C_i at the Σ3(111)[1-10] STGB in bcc W, GB coverage of one C atom per 0.17 nm², uniaxial strain along the GB normal at 0 K with no lateral strain, 30-site bicrystal supercell, shortest dimension 4.5 Å, 14 Å between GBs, zero strain at the solute-free bicrystal length, positive in tension; r2SCAN meta-GGA (remark: not fully relaxed; a rearranged structure's, as it has already given way in part); normal stress (at 26.25% strain): 33.0 GPa; normal stress (at 27% strain): 31.6 GPa
Re substituting for Mo at the Σ5 (310)[001] symmetric tilt grain boundary in bcc Mo, GB coverage of one Re atom per 0.31 nm², uniaxial strain along the GB normal at 0 K with no lateral strain, 52-site bicrystal supercell, shortest dimension 5.2 Å, 13 Å between GBs, zero strain at the solute-free bicrystal length, positive in tension; r2SCAN meta-GGA; normal stress (at 0% strain): 0.3 GPa; normal stress (at 3% strain): 11.8 GPa; normal stress (at 6% strain): 20.9 GPa; normal stress (at 9% strain): 27.7 GPa; normal stress (at 10.5% strain): 27.8 GPa; normal stress (at 11.25% strain): 26.9 GPa
Σ = 5 (210) symmetric tilt boundary about [001] in fcc aluminum decorated with substitutional gallium, GB coverage of one Ga atom per 0.18 nm², uniaxial strain along the GB normal at 0 K with no lateral strain, 32-site bicrystal supercell, shortest dimension 4.0 Å, 15 Å between GBs, zero strain at the solute-free bicrystal length, positive in tension; DFT (PBEsol); normal stress (at 16.5% strain): 8.3 GPa
Te substituting for Cu at the Σ5 (210)[001] symmetric tilt grain boundary in fcc Cu, one Te atom per 0.14 nm² of boundary, pulled along its normal at 0 K with the lateral lattice held, 30-site bicrystal 3.6 Å across at its narrowest with boundaries 12 Å apart, strain counted from the clean bicrystal's length, tension positive; RPBE (remark: not fully relaxed); normal stress (at 15.75% strain): 4.9 GPa; normal stress (at 16.5% strain): 4.8 GPa; normal stress (at 18% strain): 4.5 GPa